{"compound": "vanadium molybdenum chromium nitride V₂MoCrN₄", "space_group": "P-6m2, #187", "method": "MACE-MPA-0 (machine-learned potential)", "formation energy [eV per atom]": -0.7}
{"compound": "Rh-Li compound RhLi₇", "space_group": "Fm-3m, #225", "method": "LDA", "formation energy [eV per atom]": 0.0}
{"compound": "Hf-Ti-Cr compound Hf₄TiCr", "space_group": "Amm2, #38", "method": "WC", "remark": "doubtful: it includes the strain energy of another functional's geometry", "formation energy [eV per atom]": 0.1}
{"compound": "Y-Au-Al compound Y₄AuAl₃", "space_group": "Pmm2, #25", "method": "r2SCAN", "formation energy [eV per atom]": -0.6}